MgNi2Cu3 (P6/mmm) / HSE12s / calculated band gap 0.00 eV
K2Na2SeTe (P4mm, no. 99) / HSE / calculated band gap 2.75 eV